Computed values

r2SCAN+rVV10//rev-vdW-DF2 gives the decomposition of surface-bound CH<sub>3</sub>OH to surface-bound CH<sub>2</sub>OH and H on Mo(321) with 3.6 coadsorbed N(CH<sub>3</sub>)<sub>2</sub> per nm² (periodic surface cell of 1.11 square nanometres) (remark: not checked against measurements) a reaction energy (each species adsorbed separately) of -0.38 eV. optB88-vdW//rev-vdW-DF2 predicts that the loss of one H atom from adsorbed CH<sub>3</sub>N(C)CH<sub>2</sub>C(CH<sub>3</sub>)O to the Ni(111) surface, leaving CH<sub>3</sub>N(C)CH<sub>2</sub>C(CH<sub>2</sub>)O* and H* (remark: not checked against measurements) has a reaction energy (each species adsorbed separately) of -0.26 eV. r2SCAN+rVV10 predicts that the reaction Ta-O + HBr → Ta-Br + H-O of one molecule with one Ta-O bond in amorphous Ta<sub>2</sub>O<sub>5</sub> network (attack at the Ta of one TaO6 unit, 1.9 Å bond taken as typical, leaving O shared by 3 Ta at 125° and 140° to this bond) (remark: this method missed its lab check on reaction energies; a learned potential made the glass; other bonds change too; the search is unsure in glasses with a metal; the molecule splits at another bond first; the attacked bond doesn't fully break) has a reaction energy (from the free gas and the empty glass, negative if favourable) of 2.23 eV. r2SCAN+rVV10//rev-vdW-DF2 gives SiF<sub>2</sub>N(CH<sub>3</sub>)<sub>2</sub>* → N(CH<sub>3</sub>)<sub>2</sub>* + SiF<sub>2</sub>* on Co/Si-terminated CoSi<sub>2</sub>(110) (remark: not checked against measurements) a reaction energy (each species adsorbed separately) of 0.13 eV. r2SCAN on r2SCAN+rVV10 geometries gives the reaction Hf-O + CH3OH → Hf-OCH3 + H-O of one molecule with one Hf-O bond in amorphous HfSiO<sub>4</sub> network (cleavage of one 1.98 Å bond chosen for a low-lying transition state, between an attacked Hf bonded to 6 O and a leaving O bonded to 1 Si and 1 Hf with a bond angle of 142°) (remark: the same calculation in r2SCAN+rVV10 missed its lab check on reaction energies; a learned potential made the glass; other bonds change too; the search is unsure in glasses with a metal; the attacked bond doesn't fully break) a reaction energy (from the free gas and the empty glass, negative if favourable) of -0.79 eV. RPBE//r2SCAN+rVV10 predicts that the etch step (*N)SiF3 + Cl2(g) → *NCl + SiClF3(g) (Cl2 breaking the last Si-N back bond; once the site has reacted with 2 HF; the site also has a dative bond) on β-Si3N4(0001) with 6.0 NH2 and 6.0 NH per nm² (1.50 nm² cell) (remark: not checked against measurements; other bonds change too; the by-product is still bonded; the reference surface relaxed to a lower form) has a reaction energy (from the separated reactants to the adsorbed products, before desorption) of 0.19 eV and a desorption energy of the gaseous product of -0.39 eV. RPBE//r2SCAN+rVV10 gives the etch step (*Si)(*SiH)2Si• + Br2(g) → (*Si)(*SiH)2SiBr + Br(g) (the dangling bond taking Br from Br2) on hydrogen-terminated silicon (110) with one Si-H bond per top-layer atom (lateral cell size: 1.25 nm²) (remark: not checked against measurements; without the halogen atom's spin-orbit coupling) a reaction energy (from the separated reactants to the separated products) of -0.97 eV and a reaction energy (from the separated reactants to the adsorbed products, before desorption) of -1.24 eV. rev-vdW-DF2 predicts that CH<sub>2</sub>CCHCCH* dissociation into CH<sub>2</sub>CCHCC* + H* on ScSi(010) (Sc/Si termination, c < a < b setting) (remark: not checked against measurements) has a reaction energy (each species adsorbed separately) of 0.50 eV. RPBE//rev-vdW-DF2 predicts that Mo(NH<sub>3</sub>)P(PF<sub>3</sub>)<sub>3</sub>* dissociation to Mo(NH<sub>3</sub>)(PF<sub>3</sub>)<sub>3</sub>* and P* on the Mo/N termination of β-Mo<sub>2</sub>N(001) (remark: this method puts whole depositions too far uphill) has a reaction energy (each species adsorbed separately) of -0.34 eV. RPBE//rev-vdW-DF2 predicts that the elementary step Pt(CH<sub>3</sub>)<sub>2</sub>(CO)* + * → Pt(CH<sub>3</sub>)<sub>2</sub>* + CO* on Pt(111) (remark: this method puts whole depositions too far uphill) has a reaction energy (each species adsorbed separately) of -0.26 eV. rev-vdW-DF2 predicts that the reaction H2O* + O* → 2 OH* on Al/Rh-terminated RhAl(110) precovered with 8.9 O per nm² (1.01 nm² cell) (remark: not checked against measurements; the surface itself rearranges; the layer rearranges into a higher form than its reference, and a lower one may exist; may include a further rebuilding of the surface) has a reaction energy (each species adsorbed separately) of -0.55 eV. optB88-vdW//rev-vdW-DF2 gives the reaction SiF<sub>4</sub>* → SiF<sub>3</sub>* + F* on Ru/Si-terminated CsCl-type RuSi(110) precovered with 14.4 Si per nm² (periodic surface cell of 0.97 square nanometres) (remark: not checked against measurements; the surface itself rearranges) a reaction energy (each species adsorbed separately) of -0.33 eV. r2SCAN on r2SCAN+rVV10 geometries gives the reaction C=C + HBr → C(Br)-CH of one molecule with one C=C bond in hydrogenated amorphous carbon (a-C:H) with 36% H (modelled as C96H54) (at one 1.35 Å bond picked for a low transition state, with the attacked C bonded to 1 H and 2 C, and the double bond's other C to 1 H and 2 C at angles of 118° and 125° to the bond) (remark: the same calculation in r2SCAN+rVV10 missed its lab check on reaction energies; the glass is a bond-switching model) a reaction energy (from the free gas and the empty glass, negative if favourable) of 0.14 eV. rev-vdW-DF2 predicts that SiH<sub>2</sub>I<sub>2</sub>* dissociation to SiH<sub>2</sub>I* + I* on the (111) face of Si-terminated NiSi<sub>2</sub> carrying 1.7 PF<sub>3</sub> per nm² (periodic surface cell of 1.15 square nanometres) (remark: not checked against measurements; an adsorbed state may be short-lived) has a reaction energy (each species adsorbed separately) of -1.25 eV. RPBE//rev-vdW-DF2 gives the reaction CH2CH(CH2)NC(CH3)NC(CH2)CH2* → CH3CNCH(CH2)CH2* + CH2C(CH2)N* on Al-terminated NiAl(100) (remark: not checked against measurements) a reaction energy (each species adsorbed separately) of -0.83 eV. r2SCAN+rVV10//rev-vdW-DF2 gives the reaction Ti(CH3CH(CH3)O)(CH3C(CH3)O)* → Ti(CH3CH(CH3)O)* + CH3C(CH3)O* on Si/Ti-terminated Ti5Si3(0001) (remark: this method puts whole depositions too far uphill; run without spin, with rev-vdW-DF2's change with spin added; the program warned about an electronic state) a reaction energy (each species adsorbed separately) of 0.21 eV. r2SCAN+rVV10//rev-vdW-DF2 gives the reaction Al(C<sub>2</sub>H<sub>5</sub>)<sub>3</sub>* + CuCl* → Al(C<sub>2</sub>H<sub>5</sub>)<sub>3</sub>Cl* + Cu* on Al/Cu-terminated η2-CuAl(001) (axes b < c < a) (remark: this method puts whole depositions too far uphill) a reaction energy (each species adsorbed separately) of 0.64 eV. rev-vdW-DF2//r2SCAN+rVV10 gives the reaction F* + H* → HF(g) (recombinative desorption) at an adatom and the nearest rest atom (Si-F and Ge-H) on otherwise bare Si(111) (2×2) adatom surface (1.54 nm² simulation cell) (remark: not checked against measurements) a reaction energy (to the separated products) of 2.17 eV, a reaction energy (to the adsorbed products, before desorption) of 1.86 eV and a desorption energy of the gaseous product of 0.30 eV. r2SCAN+rVV10//rev-vdW-DF2 predicts that the reaction CH3CH2CH2C* → CH3CH2CHC* + H* on Mo/Si-terminated tetragonal MoSi2(110) (remark: not checked against measurements) has a reaction energy (each species adsorbed separately) of 0.60 eV. rev-vdW-DF2 predicts that the reaction RhCp(CO)2* → RhCp(CO)* + CO* on Rh(100) (remark: this method puts whole depositions too far uphill; an adsorbate's ring lies on the surface, and has nearly left its metal; a ligand is bound by another atom than usual) has a reaction energy (each species adsorbed separately) of -0.39 eV. r2SCAN+rVV10//rev-vdW-DF2 gives the reaction Hf(CH3)(NH2)Cp2* + H* → Hf(NH2)Cp2* + CH4* on Hf/N-terminated HfN(100) (remark: this method puts whole depositions too far uphill) a reaction energy (each species adsorbed separately) of 0.06 eV. rev-vdW-DF2 gives the reaction TaCp2* → Ta(cyclo[CCHCHCHCH])(Cp)* + H* on N-terminated ε-TaN(10-11) (remark: this method puts whole depositions too far uphill; an adsorbate's ring lies on the surface, and has nearly left its metal) a reaction energy (each species adsorbed separately) of -1.16 eV. PBE0-D3(BJ) on r2SCAN+rVV10 geometries predicts that the reaction Al-O + NH3 → Al-NH2 + H-O of one molecule with one Al-O bond in amorphous Al<sub>2</sub>SiO<sub>5</sub> network (lowest value found among bonds of this type) (remark: the same calculation in r2SCAN+rVV10 missed its lab check on reaction energies; a learned potential made the glass; the search is unsure in glasses with a metal; the attacked bond doesn't fully break) has a reaction energy (from the free gas and the empty glass, negative if favourable) of -1.28 eV. HSE06-D3(BJ)//r2SCAN+rVV10 gives the reaction O-H* + WCl6 → O-WCl5* + HCl (first ligand exchange) on hydroxylated α-Al2O3(0001), with 15.3 bridging OH per nm² (1.37 nm² cell) (remark: not checked against measurements; other bonds change too) a reaction energy (from the separated reactants to the separated products) of -1.18 eV, a reaction energy (from the separated reactants to the adsorbed products, before desorption) of -1.65 eV and a desorption energy of the gaseous product of 0.47 eV.